Computed values

Q: What does r²SCAN+rVV10 give for P42/nmc-phase ZrO2 whose cation sites are 6.25% Lu and whose O sites are 1.56% vacant, the vacancies compensating the dopant (in-plane lattice fixed to the polar phase's (111) plane at 0% biaxial strain, most stable orientation of this phase, one Zr30Lu2O63 special quasirandom structure)?
A: The volume per cation site is 33.69 Å³ and the mean in-plane stress (positive if tensile) is 0.6 GPa.

Q: What does rev-vdW-DF2 give for BN adsorbed on Si-terminated MnP-type RhSi(011) (axes b < a < c) (remark: this method missed its lab check)?
A: The formation energy (against BH3(g), NH3(g) and H2(g)) is -0.44 eV.

Q: What does harmonic transition-state theory on r²SCAN+rVV10//rev-vdW-DF2 give for the reaction Rh(acac)3* → Rh(CH3C(O)CHC(CH2)O)(acac)2* + H* on Rh(111) precovered with 10.2 Si per nm² (1.57 nm² cell, acac: acetylacetonate) (remark: the same calculation in rev-vdW-DF2 missed its lab check on clean surfaces' barriers; the barrier may be too high, as the path starts above the reactants' lowest state; the surface itself rearranges; the slab's lower magnetic state isn't used; may be too fast, as any rise to the separated fragments isn't counted)?
A: The log10 of the forward rate constant in s⁻¹ (200 °C) is 4.7, the log10 of the forward rate constant in s⁻¹ (300 °C) is 5.9, the log10 of the forward rate constant in s⁻¹ (400 °C) is 6.8 and the log10 of the reaction probability per collision from the gas (300 °C) is 0.0.

Task: estimate the DFT-HSE06 result for a Si dangling bond (backed by three N) near the interface of Si3N4 on the polar faces of GaN (5.1 Å into the amorphous Si3N4 from interface 2, the N face, (000-1), of GaN against Si3N4) (remark: one site in one model).
Answer: net spin moment (charge state +1) 0.00 μB, length of the Si atom's shortest bond, to N (charge state +1) 1.634 Å and intrinsic atomic orbital (IAO) charge of the Si atom (charge state +1) 1.49 e

Task: estimate the PBEsol on r²SCAN+rVV10 geometries result for a slab model of the orthorhombic Pca21 Hf0.5Zr0.5O2 (100) surface (free-standing, 6 cation layers) (polar axis c, Hf and Zr in alternate planes, 1×2 cell, bare, doped with 2 Y for Hf and 1 O vacancy per 51 Å² cell, dopants in the middle layers) (remark: not checked against measurements; the doped film is only metastable; its sign can depend on which middle layer the dopants took).
Answer: change on doping in the vacuum-level step (face with the higher vacuum level before doping minus face with the lower vacuum level before doping) -0.40 eV

Task: estimate the r²SCAN+rVV10//rev-vdW-DF2 result for cyclo[C(CH2)CHCHCHCH] adsorbed on Al/Sc-terminated Al3Sc(111) (remark: the same calculation in rev-vdW-DF2 missed its lab check on binding energies).
Answer: harmonic free energy of adsorption at 10 Pa (200 °C) -1.24 eV, harmonic free energy of adsorption at 10 Pa (300 °C) -0.96 eV and harmonic free energy of adsorption at 10 Pa (400 °C) -0.69 eV

Task: estimate the rev-vdW-DF2 result for CH2CHCCH adsorbed on the Al/Co-terminated CoAl(110) surface (remark: this method missed its lab check).
Answer: adsorption energy (negative if bound) -3.13 eV and formation energy (against CH4(g) and H2(g)) 3.77 eV

Q: What does PBE0-D3(BJ) give for gaseous HCHO?
A: The C-H distance is 1.11 Å and the C-O distance is 1.20 Å.

Q: What does r²SCAN+rVV10 give for SiH3(NEt2) adsorbed on bare Co(0001) (intact molecule, surface coverage 1.19 nm^-2) (remark: this method missed its lab check; partly dissociated, with a bond stretched by over 18%; at best metastable, as a reacted form is lower in r2SCAN+rVV10)?
A: The adsorption energy (negative if bound) is -2.50 eV.

Task: estimate the HSE06 on r²SCAN geometries result for an O atom (bonded to 2 In and 2 Zn at 2.04 to 2.22 Å) in melt-quenched amorphous InGaZnO4 (quench rate 3 K/ps) (pristine, quenched model 3) (remark: such values missed their lab check; a learned potential made the glass; the sign means little, as η is near 1).
Answer: quadrupole coupling C_Q of ¹⁷O -1.78 MHz

Q: What does HSE06 on r²SCAN geometries give for an In atom (bonded to 6 O; 3.89 Å from the defect) at an O vacancy (charge 0; the missing O was bonded to 1 In and 2 Ga; nearest metals Ga at 1.5 Å, Ga at 1.5 Å, In at 2.3 Å, Ga at 2.7 Å and Ga at 3.5 Å) in amorphous indium gallium zinc oxide with an atomic ratio of In:Ga:Zn = 2:3:1 (remark: such values missed their lab check, which had only other elements; a learned potential made the glass)?
A: The quadrupole coupling C_Q of ¹¹⁵In is 321 MHz.

Q: What does r²SCAN with semicore states give for an O atom (bonded to 1 In, 1 Ga and 1 Zn at 1.86 to 2.19 Å) in amorphous indium gallium zinc oxide with an atomic ratio of In:Ga:Zn = 1:1:2 (pristine, quenched model 4) (remark: such values missed their lab check; a learned potential made the glass; the sign means little, as η is near 1)?
A: The quadrupole coupling C_Q of ¹⁷O is -3.15 MHz.